DFT results

Task: estimate the r2SCAN+rVV10 result for BaSrPbCl6 (barium strontium lead chloride) in P-31c, no. 163.
Answer: Ba-site V_zz 3.40 ×10²¹ V/m², EFG asymmetry parameter η at the Ba site 0.00, absolute value of the nuclear quadrupole coupling constant of barium 19.4 MHz, highest-frequency Ba NQR line 9.70 MHz, Sr-site V_zz 1.71 ×10²¹ V/m² and EFG asymmetry parameter η at the Sr site 0.00

Q: What does r2SCAN give for Mg4In5Sn2 intermetallic in P2/m, no. 10?
A: The elastic stiffness constant C11 is 59.2 GPa, the elastic stiffness constant C12 is 31.9 GPa, the elastic stiffness constant C13 is 43.0 GPa, the elastic stiffness constant C22 is 78.2 GPa, the elastic stiffness constant C23 is 29.9 GPa and the elastic stiffness constant C33 is 63.6 GPa.

Q: What does r2SCAN+rVV10 give for LuTe3 (lutetium telluride) in Cmcm, no. 63?
A: The mean atoms-in-molecules (AIM) charge on Lu is 1.78 e and the mean atoms-in-molecules (AIM) charge on Te is -0.59 e.

Task: estimate the GW (G₀W₀@r2SCAN) result for double perovskite CrCa2SbO6.
Answer: calculated minimum direct band gap 3.25 eV, calculated E_gap with SO coupling 3.24 eV, VBM splitting between the two spin channels 2.07 eV, abs(E_CBM↑ − E_CBM↓) 0.61 eV, quasiparticle weight at the valence band maximum 0.72 and QP weight at the CBM 0.75

Task: estimate the r2SCAN shifted to the HSE06 gap result for LiCuMgF6 (lithium copper magnesium fluoride) in P4_2nm, no. 102.
Answer: direct absorption onset at α = 1 μm⁻¹ 4.12 eV, calculated absorption onset energy minus bandgap 0.02 eV, direct absorption onset at α = 10 μm⁻¹ 4.16 eV, optical absorption coefficient for vertical transitions at a wavelength of 589 nm 0.00 per μm and ideal PCE at 0.5 μm absorber thickness (direct transitions only) 0.0 %

Task: estimate the r2SCAN shifted to the HSE06 gap result for Tl2Rh2PuO6 (thallium rhodium plutonium oxide) in C2/m, no. 12.
Answer: refractive index n (λ → ∞) 2.74, optical permittivity ε_opt 7.52, n at 589 nm 2.29, long-wavelength birefringence 0.298, birefringence at a wavelength of 589 nm 0.232 and direct absorption onset at α = 1 μm⁻¹ 1.71 eV

Q: What does r2SCAN+U shifted to the HSE06 gap give for MnLi3SbO6 in C2, no. 5?
A: The refractive index at 589 nm normal to the ab plane is 1.93, the n (E ∥ a, λ = 589 nm) is 2.09 and the index of refraction for b-polarized light (589 nm) is 2.12.

Q: What does r2SCAN+U give for La2NiPdO6 in C2/m?
A: The mean atomic volume is 12 Å3/atom.